Calculated properties

According to r2SCAN+D3(BJ)-ATM, tetragonal MgCs2Br4 [I4/mmm] has a ΔEf of -2.10 eV/atom.

At the DFT (r2SCAN) level, hexagonal NiRu5 [P-6m2] (uniaxial [1-100] strain of +2.4%) shows an avg. transverse strain εT of -0.580 %.

At the DFT (LDA) level, orthorhombic AgAu [Pmmn] (remark: doubtful) shows a mean carrier speed at the Fermi energy of 9.963 10⁵ m/s.

At the rigid-ion Morse (force field) level, trigonal Sc2MgGeO6 [P-3m1] (-0.8% (0001) biaxial strain) shows a lowest zone-center optical phonon frequency (negative if imaginary) of -58.82 cm⁻¹.

According to DFT (LDA), Re2N [P63/mmc] has a ΔEf of -0.24 eV/atom. In the lab, Re2N (phase not stated) shows a formation enthalpy of 1 kcal/mol, or 0.0145 eV/atom (298 K).

According to DFT (LDA), Cs2PbCl2At2 [I4/mmm] (at 3 GPa) has an atomic volume of 36.6 Å³ per atom.

According to DFT-PBEsol, Ti3NbRu4 [P4/mmm] has an atomic volume of 14.5 Å³ per atom.

According to r2SCAN+D3(BJ), monoclinic Ba2Sb2O2Te3 [C2/m] (remark: doubtful) has an electron effective mass m* of 0.26 m₀.

According to rVV10, orthorhombic GaInS3 [Cmc21] (-0.75% (010) biaxial strain) has an atomic volume of 22.9 Å³ per atom.

At the DSH level, orthorhombic SiS2 [Ibam] (+3.6% shear strain between [100] and [010]) (remark: doubtful: differences from other cells or methods may come from unequal k-meshes, smearings or other settings) shows a calculated minimum direct band gap of 5.169 eV.

According to DFT (r2SCAN), tetragonal CoZn3N [P4/mmm] (uniaxial [001] strain of +1%) has a net spin moment of 0.18 μB per atom.

At the DFT-PBEsol level, rhombohedral CsBrCl2 [R-3m] shows a K0 of 12 GPa.

At the DFT (r2SCAN) level, BaSrPt2Ge6 [Amm2] (-1% uniaxial strain along [001]) (remark: without LO-TO splitting) shows a highest Γ-point phonon frequency of 232 cm⁻¹.

At the DFT (r2SCAN) level, Cu3Zn2Al [Cmmm] shows an atomic volume of 12.6 Å³ per atom.

According to DFT (r2SCAN), tetragonal CrV7 [I4/mmm] (ε_biax = +3% in the (001) plane, all other strains zero) has a lowest zone-center optical phonon frequency (negative if imaginary) of 134.2 cm⁻¹.

According to DFT-PBEsol, zinc blende BeSe has a calculated electronic band gap of 2.46 eV. When BeSe (F-43m) is measured, the band gap is 4.3 eV (adamantine, 300 K).

At the optB88-vdW level, rhombohedral YCaSeS [R3m] shows a D(E) averaged from about 0.2 eV below to about 0.2 eV above EF of 0.366 states/eV per atom and a mean carrier speed at the Fermi energy of 5.934 10⁵ m/s.

At the hybrid DFT (HSE06) level, trigonal Ag3PO4 [P-3m1] (uniaxial [11-20] strain of +0.5%) shows a calculated minimum direct band gap of 2.402 eV, a ΔE vs. the undeformed cell of 0.075 meV/atom and a stress along the uniaxial loading direction (positive for tension) of 0.329 GPa.

At the DFT-PBEsol level, orthorhombic AuCsSe [Cmcm] (remark: without LO-TO splitting) shows a highest Γ-point phonon frequency of 234 cm⁻¹.

According to PET-MAD-S 1.6 (machine-learned potential), tetragonal CdK2SiTe4 [I-42m] (remark: without LO-TO splitting) has a highest Γ-point phonon frequency of 335 cm⁻¹.

According to DFT-PBEsol, monoclinic InAl4NPAs3 [Cm] (at the lattice parameters of Al4GaNPAs3) (remark: without LO-TO splitting) has a highest Γ-point phonon frequency of 726 cm⁻¹.

According to DFT (r2SCAN), Tl4SbBi3 [P-43m] has a ΔEf of 0.15 eV/atom.

According to PET-MAD-S 1.6 (machine-learned potential), Pd4AuCu [P4/mmm] has an atomic volume of 14.8 Å³ per atom.

According to DFT-PBEsol, double perovskite WCdBa2O6 has a static dielectric constant ε0 of 42.7.

According to PET-MAD-S 1.6 (machine-learned potential), orthorhombic VNb4Ge [Amm2] has a ΔEf of -0.17 eV/atom.

According to hybrid DFT (HSE06), Ti2Cu2C [R-3m] has a D(E) averaged from about 0.2 eV below to about 0.2 eV above EF of 0.418 states/eV per atom.

According to DFT (r2SCAN), monoclinic GaHg2CuTe4 [Cm] has a ΔEf of -0.23 eV/atom.

According to LAK, cubic Tl2OsTi [F-43m] has a ΔEf of 0.86 eV/atom.

According to MACE-MPA-0 (machine-learned potential), tetragonal PbGeTe4 [I422] (-0.5% (001) biaxial strain) (remark: without LO-TO splitting) has a highest Γ-point phonon frequency of 142 cm⁻¹.

At the MACE-MPA-0 (machine-learned potential) level, ThCr2Si2-type Co2SrSi2 (-0.5% (001) biaxial strain) shows an atomic volume of 16.8 Å³ per atom.

At the DFT (LDA) level, triclinic Ga3SeS2 [P-1] shows an atomic volume of 21.8 Å³ per atom.

At the rigid-ion Morse (force field) level, orthorhombic MnSr2O3 [Immm] (+1% uniaxial deformation along [010], cell otherwise fixed) (remark: doubtful: it relaxed to a cell whose proportions differ from the given one's by over 8%) shows a ΔE vs. the undeformed cell of 0.882 meV/atom and a stress along the uniaxial loading direction (positive for tension) of 1.777 GPa.